Calculated properties

When an N atom (in C7H14HfN3; bonded to 2 H, N and Hf) of the adsorbed product of the step O-Hf(C5H5)(NMe2)2* + N2H4 → O-Hf(C5H5)(NMe2)(NHNH2)* + HNMe2 (earlier: HfCp(NMe2)3 binds at O-H and loses NMe2 as HNMe2) on (101) surface of α-cristobalite SiO2 with a single-silanol density of 4.9 nm⁻² (coverage 0.61 per nm²) is calculated with r2SCAN+rVV10 (remark: the product may have lower forms), the shortest bond length N-H is 1.01 Å, the longest bond length N-H is 1.02 Å, the bond length N-N is 1.44 Å, the bond length N-Hf is 2.31 Å and the height above the adsorbate-free surface's top heavy atom is 2.5 Å.

When a Cl atom (bonded to 3 Ta of the surface) of reacted SiMe3Cl (split into C3H9Si (on Ta) and Cl (on Ta)) on clean Ta(110) (coverage 0.81 per nm²) is calculated with r2SCAN ΔSCF on r2SCAN+rVV10 geometries (remark: not checked against measurements; other products may be lower), the core-level Cl 2p3/2 binding-energy shift (relative to Cl bonded to Si in gaseous SiMe3Cl, after adding the adsorbate-free surface's work function) is -0.63 eV, the initial-state part of the Cl 2p3/2 shift (relative to Cl bonded to Si in gaseous SiMe3Cl, after adding the adsorbate-free surface's work function) is 2.52 eV and the final-state (screening) part of the Cl 2p3/2 shift (relative to Cl bonded to Si in gaseous SiMe3Cl, after adding the adsorbate-free surface's work function) is -3.15 eV.

We ran r2SCAN molecular dynamics on a recoiling C atom in SiC [P63mc] (4H polytype, on one of the polytype's inequivalent sites, bonded to 4 Si, 192-atom cell at 0 K, kicked about 3° off [0001], 68° from pointing at a bonded neighbour, on a line that passes 0.2 Å from the Si atom 3.1 Å ahead, one trajectory after a recoil of 97.2 eV) and found that its number of vacant C sites left is 1, its number of vacant Si sites left is 0.00, its number of atoms left out of place (interstitial, shifted or on another element's site) is 3, its number of atoms that took a like atom's site is 1 and its final distance of the struck atom from its site is 3.0 Å.

When a Ga atom (bonded to 4 O; 3.30 Å from the defect) at an O vacancy holding one H (charge +1; as H on metal; the missing O was bonded to 1 Ga and 3 Zn; nearest metals Ga at 1.8 Å, Zn at 2.0 Å, Zn at 2.3 Å, Zn at 2.8 Å and Ga at 3.4 Å) in a-In–Ga–Zn–O with cation ratio In:Ga:Zn = 1:3:6 is calculated with LAK on r2SCAN geometries (remark: such values missed their lab check; a learned potential made the glass), the quadrupole coupling C_Q of ⁷¹Ga is 14.8 MHz.

When an O atom (bonded to 2 In and 1 Zn; 2.84 Å from the defect) at interstitial H (charge +1; as a hydroxyl; nearest metals In at 2.6 Å, In at 2.6 Å, In at 2.6 Å, In at 2.8 Å and In at 3.4 Å) in amorphous In-Zn oxide (In:Zn = 5:1) is calculated with HSE06 on r2SCAN geometries (remark: such values missed their lab check; a learned potential made the glass), the quadrupole coupling C_Q of ¹⁷O is 5.44 MHz.

We ran HSE06 on interstitial H near the interface of Si3N4 on Si(111) (0.8 Å into the amorphous Si3N4 from interface 2, bonded to 1 N at charge +1, bonded to 1 Si at charge -1) (remark: one site in one model; the H stays a proton, with its electrons on the stack's own atoms; this method missed its lab check) and found that its transition level above valence band of Si (+1/0) is 0.57 eV, its transition level below conduction band of Si (+1/0) is 0.55 eV, its transition level above valence band of amorphous Si3N4 (+1/0) is 1.89 eV, its transition level below conduction band of amorphous Si3N4 (+1/0) is 2.56 eV, its transition level above valence band of Si (0/-1) is 0.85 eV and its transition level below conduction band of Si (0/-1) is 0.28 eV.

We ran r2SCAN on HSE06 geometries on a Zn-on-B substitution in cubic boron nitride [F-43m, No. 216] (charge +1, spin 1, about C3v symmetry, nucleus: B with 4 N at 1.56 to 1.57 Å, 2.78 Å from the atom with the most spin, mean of 6 alike) (remark: in a test radical the isotropic part was over 25% off the all-electron value) and found that its isotropic ¹¹B hyperfine coupling a is -2.18 MHz and its axial ¹¹B hyperfine coupling b (A∥ = a + 2b) is 0.20 MHz.

We ran LAK on r2SCAN geometries on an H atom (neighbours In at 1.96 Å (which has 5 O), In at 2.02 Å (4 O); nearest O at 2.55 and 2.64 Å) at interstitial H (charge -1; as H on metal; nearest metals In at 2.0 Å, In at 2.0 Å, Ga at 2.6 Å, Zn at 3.2 Å and In at 3.3 Å) in a-In–Ga–Zn–O with cation ratio In:Ga:Zn = 2:3:1 (remark: such values missed their lab check, which had only other elements; a learned potential made the glass; usually not the lowest form at this charge) and found that its quadrupole coupling C_Q of ²H is 0.049 MHz and its field-gradient asymmetry η is 0.13.

We ran optB86b-vdW on r2SCAN geometries on Os interstitial migration in hexagonal niobium mononitride [P-6m2, No. 187] (remark: not checked against measurements) and found that its migration barrier (within the (001) plane) is 1.28 eV, its migration barrier (in all three dimensions) is 2.48 eV and its solution energy at the highest saddle (against bulk Os) is 13.03 eV.

When dissolved Ta in HfC [Fm-3m] (rich limits set by the pure elements or spontaneous vacancies, ignoring other compounds) is calculated with RPBE on r2SCAN geometries (remark: the same calculation in r2SCAN missed its lab check), the equilibrium activation energy of diffusion by Hf vacancies, from its most stable site (Hf-rich) is 13.26 eV and the equilibrium activation energy of diffusion by Hf vacancies, from its most stable site (C-rich) is 12.14 eV.

We ran r²SCAN on monoclinic (P21/c) ZrO2 with Y on 3.12% of the cation sites and H on 1.56% of the anion sites (stress-free, one quasi-random Zr31YO63H cell) (remark: not checked against measurements) and found that its theoretical band gap (counting any defect levels) is 4.21 eV.

When vanadium (V, which isn't a vacancy) on Zn's site in zinc-blende ZnS [F-43m] (in its lowest form at each charge) is calculated with HSE06 (remark: not checked against measurements), the lowest principal value of the elastic dipole (positive if it expands the crystal) (charge 0) is 1.4 eV, the middle principal value of the elastic dipole (positive if it expands the crystal) (charge 0) is 1.4 eV and the highest principal value of the elastic dipole (positive if it expands the crystal) (charge 0) is 4.1 eV.